Calculated properties

## amorphous InGaZnO4 of low density (4.75 g/cm³), O atom (bonded to 2 In and 2 Zn at 1.88 to 2.28 Å), defect-free, quenched sample 6
LAK on r2SCAN geometries results
remark: such values missed their lab check; a learned potential made the glass
¹⁷O QCC (C_Q): 2.10 MHz

## amorphous In-Ga-Zn oxide (In:Ga:Zn = 4:1:1), O atom (bonded to 2 In and 2 Zn; 3.11 Å from the defect) at an O vacancy (charge +2; the missing O was bonded to 1 In, 1 Ga and 2 Zn; nearest metals In at 2.3 Å, Zn at 2.4 Å, Zn at 2.5 Å, Ga at 3.1 Å and Zn at 3.2 Å)
LAK on r2SCAN geometries results
remark: such values missed their lab check; a learned potential made the glass; includes a lasting rearrangement of the glass
¹⁷O QCC (C_Q): -1.65 MHz

## amorphous indium zinc oxide with an atomic In:Zn ratio of 1:1, O atom (bonded to 4 In; 3.58 Å from the defect) at an O vacancy holding one H (charge -1; as H on metal; the missing O was bonded to 4 In; nearest metals In at 1.9 Å, In at 2.1 Å, In at 2.3 Å, In at 2.6 Å and Zn at 3.1 Å)
LAK on r2SCAN geometries results
remark: such values missed their lab check; a learned potential made the glass; it may ionize in a larger cell; metals trap two of the electrons, and in HSE06 such forms are almost never as stable as charge +1
¹⁷O QCC (C_Q): 3.04 MHz

## amorphous oxide with a metal composition of In:Ga:Zn = 5:1:6, O atom (bonded to 1 In, 1 Ga and 1 Zn; to 1 In, 1 Ga and 2 Zn without the defect; 3.69 Å from the defect) at interstitial H (charge -1; as a hydroxyl; nearest metals Zn at 2.3 Å, Zn at 2.4 Å, In at 2.7 Å, In at 2.7 Å and In at 3.1 Å)
HSE06 on r2SCAN geometries results
remark: such values missed their lab check; a learned potential made the glass; metals trap two of the electrons, and in HSE06 such forms are almost never as stable as charge +1; includes a lasting rearrangement of the glass
¹⁷O QCC (C_Q): 3.64 MHz